First-principles data

Formula & Case & Method & Remark & Result \\
\hline
PSG with a 1:8 P:Si atomic ratio (modeled as Si₃₂P₄O₇₄) & one CH4 molecule, energetically preferred site in one glass model, centered 3.19 Å from the nearest atom of the unperturbed network, closest approach H–O at 2.63 Å & r²SCAN on r²SCAN+rVV10 geometries & not checked against measurements; the glass is a bond-switching model & solution energy (from the free gas, negative if bound) -0.09 eV \\
ZrO₂ (polar orthorhombic Pca2₁) doped with Ba on 3.12% of the cation sublattice and charge-balanced by vacancies on 1.56% of O sites & (001) film with ε_xx = ε_yy = +3% in the film plane, one Zr₃₁BaO₆₃ SQS supercell, homogeneous reversal, former spacer layers carrying the polarization afterwards and former polar layers acting as spacers & HSE06 on r²SCAN+rVV10 geometries & - & calculated band gap (at the transition state) 5.10 eV \\
amorphous In-Ga-Zn-O (In:Ga:Zn = 3:1:2) & O atom (bonded to 2 In and 2 Zn at 1.98 to 2.16 Å), sample 4, generated by quenching, no defect introduced & LAK on r²SCAN geometries & such values missed their lab check; a learned potential made the glass & quadrupole coupling C_Q of ¹⁷O -2.59 MHz \\
2-atom titanium nucleus on the surface of monolayer MoS₂ & without surface reaction & rev-vdW-DF2 & the same calculation in r2SCAN+rVV10 missed its lab check; rests on an intact structure that is metastable against reacting with the surface & energy of the heaped or upright form less the flat-lying form 1.96 eV \\
amorphous InGaZnO4 (cooled at 270 K/ps) & O atom (bonded to 2 In and 1 Ga; 3.44 Å from the defect) at an O vacancy (charge 0; the missing O was bonded to 2 In and 1 Ga; nearest metals In at 1.7 Å, In at 2.1 Å, Ga at 2.4 Å, Ga at 3.1 Å and Ga at 3.4 Å) & r²SCAN & not checked against measurements; a learned potential made the glass; the structure isn't a minimum in HSE06; with the core hole its sign may differ & initial-state O 1s binding-energy shift (relative to its element's mean in the defect-free film) 0.07 eV; initial-state O 1s binding-energy shift (relative to the same atom without the defect) -0.39 eV \\
CH₃C(O)₂CHC(CH₃)O* + O* → CH₃C(O)₂CHC(CH₂)O* + OH* on Ru(101̄5) & - & harmonic transition-state theory on r²SCAN+rVV10//rev-vdW-DF2 & the same calculation in rev-vdW-DF2 missed its lab check on barriers & log10 of the forward rate constant in s⁻¹ (200 °C, per site at unit coverages) 0.2; log10 of the forward rate constant in s⁻¹ (300 °C, per site at unit coverages) 2.3; log10 of the forward rate constant in s⁻¹ (400 °C, per site at unit coverages) 3.9; log10 of the backward rate constant in s⁻¹ (300 °C, per site at unit coverages) -0.6 \\
aqueous cleavage of the Si-O bond of Si(CH3)3-OSiH3 (a cluster model of a low-k organosilicate) by H2O2 (keeping its O-O bond) & 3 additional explicit water molecules, 1 M etchant, associative mechanism & PBE0-D3(BJ)/SMD//B3LYP-D4 & this method missed its lab check; in ωB97M-V/SMD it lies below a neighboring minimum, so is no barrier from that side & Gibbs energy of the first transition state relative to the separated reactants (Si-O forms and 2 H transfers, 25 °C) 135.5 kJ/mol; Gibbs energy of the second transition state relative to the separated reactants (Si-O breaks and 2 H transfers, 25 °C) 133.2 kJ/mol \\
hydroxylated monoclinic ZrO₂(1̄11) with 4.5 bridging OH nm⁻² & reaction O-H* + MoCl5 → O-MoCl4* + HCl at a full inhibitor layer of butanethiol (bound by BuSH + OH* → C4H9S* + H2O; 3.0 per nm²), less one molecule per cell,, lateral cell area 1.33 nm², under 10 Pa of gas & transition-state theory on HSE06-D3(BJ)//r²SCAN+rVV10 & not checked against measurements; from a constrained structure, not a true saddle; the true top may be higher; with estimated vibrations & log10 of the net rate per site in s⁻¹, ignoring competing reactions (250 °C) -1.5; log10 of the net rate per site in s⁻¹, ignoring competing reactions (400 °C) 1.8; log10 of the net rate per site in s⁻¹, ignoring competing reactions (550 °C) 3.7 \\